{"compound": "ZnHg2Se3", "space_group": "P3m1, #156", "system": "I-for-Se substitution (next to 4 Hg), site fraction 1/12", "method": "hybrid DFT (HSE06)", "computed widest gap near the Fermi level [eV]": 0.303, "computed gap between filled and empty levels [eV]": 0.000}
{"compound": "BiTe2", "space_group": "C2/m", "system": "neutral Te vacancy (site 1 of 4), 36-atom cell", "method": "rVV10", "computed widest gap near the Fermi level [eV]": 0.307, "computed gap between filled and empty levels [eV]": 0.307}
{"compound": "rock-salt calcium oxide", "system": "Ge-for-O substitution, x_Ge = 12.5%", "method": "r2SCAN0", "remark": "doubtful", "computed widest gap near the Fermi level [eV]": 1.153, "measured": "undoped CaO (rocksalt, Fm-3m): band gap = 6.9 eV"}
{"compound": "beta-gallium(II) sulfide", "space_group": "P6_3/mmc, #194", "system": "Zn-for-S substitution, site fraction 1/16", "method": "DFT (r2SCAN)", "computed widest gap near the Fermi level [eV]": 0.354, "computed gap between filled and empty levels [eV]": 0.000, "measured": "undoped GaS (P63/mmc): band gap = 2.5 eV"}
{"compound": "thoreaulite (SnTa2O6)", "system": "vanadium-for-Ta substitution, x_V = 12.5%", "method": "DFT (r2SCAN)", "computed widest gap near the Fermi level [eV]": 1.204, "computed gap between filled and empty levels [eV]": 1.204}
{"compound": "VNCl4", "space_group": "P-1, #2", "system": "Si-for-N substitution, site fraction 1/6", "method": "LC-ωPBE", "computed widest gap near the Fermi level [eV]": 7.431, "computed gap between filled and empty levels [eV]": 7.431, "net spin moment of the cell [μB]": 3}
{"compound": "GaInSe3", "space_group": "C2/m, #12", "method": "DFT (LDA)", "computed widest gap near the Fermi level [eV]": 0.460, "computed gap between filled and empty levels [eV]": 0.460}
{"compound": "8H-zinc sulfide", "method": "hybrid DFT (HSE06)", "computed widest gap near the Fermi level [eV]": 3.295, "computed gap between filled and empty levels [eV]": 3.295, "measured": "band gap = 3.83 eV (8H)"}
{"compound": "wolframite-type InVO4", "space_group": "P2/c", "method": "PBE0", "computed widest gap near the Fermi level [eV]": 3.877, "computed gap between filled and empty levels [eV]": 3.877}
{"compound": "ZnMg5O6", "space_group": "P-3m1, #164", "system": "neutral O monovacancy (site 3 of 3), 48-atom supercell", "method": "hybrid DFT (HSE06)", "computed widest gap near the Fermi level [eV]": 3.123, "computed gap between filled and empty levels [eV]": 3.123}
{"compound": "AlBa2SbO6", "space_group": "Fm-3m, #225", "system": "Zn-for-Al substitution, site fraction 1/4", "method": "DFT (LDA)", "computed widest gap near the Fermi level [eV]": 1.502, "computed gap between filled and empty levels [eV]": 0.000}
{"compound": "Rb2NaHoF6", "space_group": "I4/m", "method": "DFT-PBEsol", "computed widest gap near the Fermi level [eV]": 0.915, "computed gap between filled and empty levels [eV]": 0.915}
{"compound": "AlAgSiTe4", "space_group": "I-4, #82", "system": "neutral Li interstitial defect, 35-atom supercell", "method": "DFT (r2SCAN)", "computed widest gap near the Fermi level [eV]": 1.373, "computed gap between filled and empty levels [eV]": 0.000}
{"compound": "Lu2C3N6", "space_group": "R32, #155", "system": "S-for-N substitution, site fraction 1/24", "method": "hybrid DFT (HSE06)", "computed widest gap near the Fermi level [eV]": 2.213, "computed gap between filled and empty levels [eV]": 2.213, "net spin moment of the cell [μB]": 1, "largest spin moment on one atom [μB]": 0.167}
{"compound": "InSc2YN4", "space_group": "P2/m, #10", "system": "neutral In on the Y site, 32-atom supercell", "method": "vdW-DF3-opt2", "computed widest gap near the Fermi level [eV]": 0.949, "computed gap between filled and empty levels [eV]": 0.949}
{"compound": "cadmium ferrite", "space_group": "I4_1/amd, #141", "method": "HISS", "computed widest gap near the Fermi level [eV]": 4.029, "computed gap between filled and empty levels [eV]": 4.029, "largest spin moment on one atom [μB]": 4.252, "measured": "CdFe2O4 (Fd-3m): band gap = 2.3 eV (n-type)"}
{"compound": "AuCuF5", "space_group": "C2/c, #15", "method": "hybrid DFT (HSE06)", "computed widest gap near the Fermi level [eV]": 3.890, "computed gap between filled and empty levels [eV]": 3.890, "largest spin moment on one atom [μB]": 0.834}
{"compound": "ZnCdSeTe", "space_group": "Pmn2_1, #31", "system": "Ga-for-Zn substitution, x_Ga = 25%", "method": "r2SCAN-L", "computed widest gap near the Fermi level [eV]": 0.275, "computed gap between filled and empty levels [eV]": 0.000}
{"compound": "ScHf2NbO8", "space_group": "C2", "method": "hybrid DFT (HSE06)", "computed widest gap near the Fermi level [eV]": 4.877, "computed gap between filled and empty levels [eV]": 4.877}
{"compound": "Al2NaKSi2", "space_group": "P4mm, #99", "system": "Ge-for-Al substitution, site fraction 1/16", "method": "hybrid DFT (HSE06)", "computed widest gap near the Fermi level [eV]": 0.207}
{"compound": "NaAg2BiBr6", "space_group": "R3", "system": "Pt substituting for Na, 1 in 4", "method": "WC", "remark": "doubtful", "computed widest gap near the Fermi level [eV]": 0.354}
{"compound": "CuLi3Cl4", "space_group": "R3m, #160", "system": "Te-for-Cl substitution (site 4 of 4), site fraction 1/16", "method": "TASK", "computed widest gap near the Fermi level [eV]": 3.351, "computed gap between filled and empty levels [eV]": 0.000}
{"compound": "Sc2YLaO6", "space_group": "Pmn2_1, #31", "method": "r2SCAN+D3(BJ)", "computed widest gap near the Fermi level [eV]": 4.760, "computed gap between filled and empty levels [eV]": 4.760}
{"compound": "In2Sc3YN6", "space_group": "P-3m1, #164", "system": "neutral H interstitial defect, 36-atom supercell", "method": "hybrid DFT (HSE06)", "computed widest gap near the Fermi level [eV]": 1.751, "computed gap between filled and empty levels [eV]": 0.000}